Formula  Case  Method  Remark  min. E_seg, E(most stable segregation site) − E(most stable site in bulk Ru) [eV]
C-doped (10-13)[1-210] symmetric tilt grain boundary in hcp Ru  1.5 solute atoms/nm²  r2SCAN meta-GGA  this method missed its lab check  -1.34